PBEsol gives B1 magnesium selenide ((110) plane strained biaxially by +4.5%) an energy relative to the unstrained cell of 32.35 meV/atom and a mean in-plane stress, positive in tension of 5.379 GPa.

r2SCAN gives CdZn3Hg2S5Se in Cm (+3.6% biaxial strain in the (001) plane, other dimensions held) an energy relative to the unstrained cell of 25.95 meV/atom and a mean in-plane stress, positive in tension of 4.648 GPa.